formula & space group & system & functional & result \\
\hline
Ca2GaPd2 & Immm & - & r2SCAN & NN Pd–Ga separation 2.54 Å; NN Ca–Pd separation 3.08 Å \\
CPtV3 & Pm-3m & - & r2SCAN & magnetic moment 0.00 μB per atom \\
C15H13ClO5 & P-1 & - & r2SCAN+rVV10 & EFG Vzz (Cl) 37.2 ×10²¹ V/m²; EFG asymmetry (Cl) 0.11; size of the Cl NMR quadrupolar coupling CQ 73.5 MHz; highest-frequency Cl NQR line 36.8 MHz \\
LaGe & Cmcm & - & r2SCAN & reflectance at a wavelength of 450 nm 44 %; reflectance at a wavelength of 550 nm 42 %; reflectance at a wavelength of 633 nm 45 %; reflectance at a wavelength of 650 nm 45 % \\
Ag10Ga2Sr & Fmmm & - & r2SCAN & hyperbolic bandwidth 0.00 eV; mean imaginary dielectric constant ε₂ due to interband transitions at wavelengths of 800 to 2500 nm 54 \\
Mg14ZrAl & P-6m2 & - & r2SCAN & NN Mg–Al separation 3.06 Å; nearest-neighbour spacing d(Mg–Mg) 3.07 Å; NN Mg–Zr separation 3.13 Å \\
Ag2Ba2Se3 & C2/m & - & r2SCAN+rVV10 & ΔE_hull 24 meV per atom; E_coh 4.11 eV/atom; ρ_calc 6.15 g/cm³ \\
K2NpI2Cl4 & I4/mmm & 237Np Mössbauer spectrum & r2SCAN & Np isomer shift δ (vs. NpAl2) -4 mm/s \\
Hf2NZn & Cmcm & - & r2SCAN & L* 78; CIELAB a* (+ red, − green) -1; colour coordinate b* 3; CIELAB chroma C* 3 \\
I2La4PdPt & P2/m & - & r2SCAN+rVV10 & mean Bader basin volume V_Bader of La 25.3 Å3; mean Bader basin volume V_Bader of Pd 34.3 Å3; mean Bader basin volume V_Bader of Pt 36.3 Å3; mean Bader basin volume V_Bader of I 44.7 Å3 \\
Ta3Mo5 & P2/m & - & r2SCAN & ρλ along the worst axis 11.4 ×10⁻¹⁶ Ω m² \\
Br8In3PbTl3 & R-3m & - & r2SCAN+rVV10 & heat of formation -0.83 eV/atom \\
MgFe2O2(BO3) & Pbam & - & r2SCAN+U & Pugh's ratio B/G 2.24; longitudinal wave velocity 8.03 km s⁻¹; sound velocity vT (shear mode) 4.25 km s⁻¹; mean sound speed 4.75 km s⁻¹; Debye temperature 662 K; minimal lattice thermal conductivity (k_min) 2.0 W/(m·K) \\
AsHfNb2 & Cmcm & - & r2SCAN & elastic stiffness C11 260 GPa; elastic stiffness C12 113 GPa; elastic stiffness C13 124 GPa; elastic stiffness C22 274 GPa; elastic stiffness C23 114 GPa; elastic stiffness C33 294 GPa \\
ScNiPb & P-62m & - & r2SCAN & volume per atom 18.5 Å3/atom \\
Ba2AuInTe5 & Cmc21 & - & r2SCAN+rVV10 & Ba 5d projected DOS at the Fermi level (states/eV per Ba atom) 0.074; Au 5d projected DOS at the Fermi level (states/eV per Au atom) 0.17; In 5s projected DOS at the Fermi level (states/eV per In atom) 0.032; In 5p projected DOS at the Fermi level (states/eV per In atom) 0.018; Te 5s projected DOS at the Fermi level (states/eV per Te atom) 0.009; Te 5p projected DOS at the Fermi level (states/eV per Te atom) 0.22 \\